Computed values

Within DD-PBE0 on HSE06 geometries, the Hf self-interstitial (Hf(i)) in monoclinic HfO2 (charge -1, spin 1/2, about C1 symmetry, nucleus: Hf with 7 O at 2.04 to 2.25 Å, 5.16 Å from the atom with the most spin) (remark: hardly checked against measurements for such a metal; the orbital term is left out, and may be large; the isotropic part lacks core polarization) is found to have an isotropic hyperfine coupling constant of ¹⁷⁷Hf of 20.2 MHz and a ¹⁷⁷Hf anisotropic hyperfine parameter b (A∥ = a + 2b) of 0.47 MHz.